Simulation summary

Calculations on trigonal ordered Ga₀.₅Al₀.₅As₀.₅Sb₀.₅(112̄0) surface (P3m1) (4.2 Å thick) with DFT-PBEsol yield a valence band maximum below the vacuum level of 5.38 eV.

Calculations on rhombohedral O2 Rb1 Sc1(112̄0) surface (R3̄m) (6.4 Å thick) with DFT-PBE yield a valence band maximum below the vacuum level of 3.64 eV.

With DFT (LDA), we obtain for tetragonal ordered Mg₂Si₀.₅Ge₀.₅(101) surface (P4/mmm) (10.9 Å thick) a valence band maximum below the vacuum level of 3.48 eV.

Calculations on trigonal ordered Mg₀.₅Zn₀.₅O(112̄0) surface (P3m1) (6.5 Å thick) with PBE0@PBE yield a valence band maximum below the vacuum level of 7.66 eV.

With PBE0, we obtain for the (100) surface of MgCoO2 (Pmn21) (9.8 Å film) (remark: not the ground state) a valence band maximum below the vacuum level of 6.09 eV.

Calculations on an isolated sheet of bulk Janus 3R-MoSSe (3-layer) with hybrid DFT (HSE06) (remark: doubtful) yield a valence band maximum below the vacuum level of 6.16 eV.

Calculations on zinc blende InN(110) surface (10.6 Å thick) with DFT-PBE yield a valence band maximum below the vacuum level of 5.14 eV.

With DFT-PBEsol, we obtain for cubic Ag₂O(111) surface (Pn3̄m) (8.1 Å thick) a valence band maximum below the vacuum level of 5.14 eV.

With DFT (LDA), we obtain for an isolated sheet of trigonal S1 Se1 Zr1 (P3m1) (layer count 1) (remark: doubtful) a valence band maximum below the vacuum level of 6.01 eV.

With DFT-PBE, we obtain for cubic C(111) surface (Fd3̄m) (d_slab = 16.5 Å, hydrogen termination) a valence band maximum below the vacuum level of 3.46 eV.

With DFT-PBE, we obtain for the (111) surface of diamond cubic Si (Fd-3m) (12.6 Å film, hydrogen-capped) a valence band maximum below the vacuum level of 4.79 eV.

With DFT-PBEsol, we obtain for an isolated sheet of ordered GeS₀.₅Se₀.₅ a valence band maximum below the vacuum level of 4.38 eV.

With DFT (LDA), we obtain for an isolated sheet of hexagonal Br2 Pb1 (P6₃mc) (layer count 1) a valence band maximum below the vacuum level of 7.28 eV.

Calculations on the (100) surface of In3Ga2Sb5 (C2) (15.1 Å film) with DFT-PBEsol yield a valence band maximum below the vacuum level of 4.73 eV.

With DFT (r2SCAN), we obtain for rhombohedral ordered AlP₀.₅As₀.₅(112̄0) surface (R3m) (5.9 Å thick) a valence band maximum below the vacuum level of 5.67 eV.

Calculations on the (100) surface of HfO2 (P42/nmc) (3.5 Å film) with DFT-PBE yield a valence band maximum below the vacuum level of 6.24 eV.

Calculations on an isolated sheet of rhombohedral In1 Se1 (R3m) (layer count 1) with LAK yield a valence band maximum below the vacuum level of 6.35 eV.

With vdW-DF-cx, we obtain for an isolated sheet of monoclinic S1 Se1 W1 (Cm) (2-layer) (remark: doubtful) a valence band maximum below the vacuum level of 5.24 eV.

Calculations on the (11-20) surface of SnSi3 (P3m1) (6.0 Å film, hydrogen-capped) with DFT (r2SCAN) yield a valence band maximum below the vacuum level of 5.26 eV.

Calculations on trigonal ordered In₀.₇₅Al₀.₂₅P(112̄0) surface (P3m1) (10.2 Å thick) with PBEsol+D3 yield a valence band maximum below the vacuum level of 5.26 eV.

With DFT (r2SCAN), we obtain for an isolated sheet of Ga1 Se1 a valence band maximum below the vacuum level of 6.04 eV.

Calculations on the (110) surface of AlSb (F-43m) (13.1 Å film) with revPBE+D3 yield a valence band maximum below the vacuum level of 4.77 eV. Experiment gives the (110) surface of AlSb (F-43m) an ionisation energy of 5.22 eV (single crystal, (110) face, 2e+17 carriers per cm³, 300 K, p-type, photoemission threshold).

Calculations on rhombohedral Bi1 K1 S2(101̄0) surface (R3̄m) (4.8 Å thick) with DFT-PBE yield a valence band maximum below the vacuum level of 4.08 eV.

With DFT (LDA), we obtain for a film with its surfaces parallel to the (010) planes of O5 Ta2 (~13 Å thick) a valence band maximum below the vacuum level of 5.97 eV.